Simulation summary

| crystal | system | theory | remark | apparent reaction barrier measured from the isolated neutral dangling bond and gaseous H$_2$O [eV] | relative energy of the final state (zero: separated neutral dangling bond and H$_2$O gas molecule) [eV] |
|---|---|---|---|---|---|
| near-interface Si dangling bond with Si-Ge, Si-O and Si-Si back bonds in the stack of SiO$_2$ on Si$_{0.5}$Ge$_{0.5}$(001) biaxially strained to match Si | 0.7 Å into the Si0.5Ge0.5 from interface 2, total charge 0, reaction: Si• + H2O → Si-OH + H | r2SCAN+rVV10 | one path at one site in one model; the released atom ends up bonded, not free; the bonds that change differ from those named; only one step of a longer route, starting from an intermediate; not checked against measurements | 0.36 | -0.46 |